First-principles data

[HSE06] Ag2AuCl6Rb3 [C2/m] (remark: without LO-TO splitting): top zone-centre optical mode = 336 cm^-1
[r2SCAN+D3(BJ)] 1T-S2V, under +3.38% shear between [11-20] and [0001]: mean density of states in a window of roughly ±0.2 eV centred on EF = 0.328 states/eV per atom, average band velocity magnitude at EF = 1.520 10⁵ m/s, spin polarization around the Fermi energy = 68.05 %, max. atomic spin moment ms = 1.088 μB, E_strained − E_unstrained = 1.204 meV atom⁻¹, shear stress σs = 0.651 GPa
[PBEsol] CsTlO2 [R-3m], -2.25% biaxial strain in the (0001) plane: lowest optical-branch frequency at the BZ center (negative for an imaginary mode) = 51.81 cm^-1, average high-frequency dielectric constant = 5.531, mean long-wavelength refractive index = 2.352
[r²SCAN] ScPt2Zn3 [P6/mmm], -0.5% biaxial strain in the (0001) plane (remark: without LO-TO splitting): top zone-centre optical mode = 295 cm^-1
[PET-MAD-S 1.6+D3(BJ) (machine-learned potential)] Rb2GeCl2Br4 [C2/m] (remark: doubtful): formation energy per atom = -1.54 eV per atom
[LDA] In2SbSe [P4/mmm]: formation energy per atom = -0.27 eV per atom
[r²SCAN] Cd3PbTe4 [Cm]: average electron effective mass = 0.25 m₀
[BLYP] Cd3Mg2S4Se [Imm2], +1.5% biaxial (001) strain at constant perpendicular cell length: E_strained − E_unstrained = 3.552 meV atom⁻¹, mean in-plane stress σ∥ (positive = tensile) = 1.416 GPa
[mBEEF] PtTa [Pmma]: mean density of states in a window of roughly ±0.2 eV centred on EF = 0.745 states/eV per atom, average band velocity magnitude at EF = 4.154 10⁵ m/s
[PBEsol] Al2Ru3TaTi4 [P4mm]: elastic stiffness coefficient c33 = 166.9 GPa, elastic stiffness coefficient c44 = 76.24 GPa, VRH Poisson's ratio = 0.326, polycrystalline longitudinal sound velocity = 5.650 km s⁻¹, shear sound speed (polycrystalline) = 2.872 km s⁻¹, Debye temperature (elastic) = 388.2 K
[OFR2] GeRh4SiTi2 [Cmmm], biaxial ε∥ = +1.5%, (001) plane: V/N = 14.0 Å³ per atom
[PBE0] Au2CsK2RbSb2 [Pm], -1.5% biaxial (001) strain at constant perpendicular cell length: computed minimum vertical band gap = 2.283 eV
[PET-MAD-S 1.6 (machine-learned potential)] CMgTa3 [Pm-3m] (remark: without LO-TO splitting): top zone-centre optical mode = 691 cm^-1
[PET-OMAD-S (machine-learned potential)] BrCl3Sr2 [P-4m2]: V/N = 28.7 Å³ per atom
[PBEsol] CdBeZn2S4 [P3m1] (remark: without LO-TO splitting): top zone-centre optical mode = 584 cm^-1
[HSE12s] GeSi5 [I-4m2], -2% uniaxial strain along [110]: computed band gap = 0.78 eV
[PBEsol] Al3InO6 [R-3]: static k value = 10.5
[LDA] Mg2Cd3Se2Te3 [Imm2], at 8 GPa: computed minimum vertical band gap = 1.245 eV
[SevenNet-l3i5 (machine-learned potential)] CoF6Pt [R-3], biaxial ε∥ = +1.6%, (10-10) plane: E_strained − E_unstrained = 1.354 meV atom⁻¹, mean in-plane stress σ∥ (positive = tensile) = 1.011 GPa
[HSE06] CaIrRh [Imma]: formation energy per atom = -0.46 eV per atom
[r²SCAN] NiPdSnTi [F-43m] (remark: without LO-TO splitting): top zone-centre optical mode = 197 cm^-1
[HSE12s+SOC] In3AlTe6 [R3]: mean density of states in a window of roughly ±0.2 eV centred on EF = 0.072 states/eV per atom
[vdW-DF3-opt1] PbSe3SrTeZn2 [Pm] (remark: doubtful): hole eff. mass (directional harmonic avg.) = 0.469 m₀
[HSE06] VPd2Au [P4/mmm]: mean density of states in a window of roughly ±0.2 eV centred on EF = 0.698 states/eV per atom, average band velocity magnitude at EF = 4.687 10⁵ m/s, Voigt–Reuss–Hill shear modulus = 45.44 GPa, modulus of elasticity (Hill average) = 125.6 GPa, elastic stiffness coefficient c11 = 272.1 GPa, elastic stiffness coefficient c12 = 134.1 GPa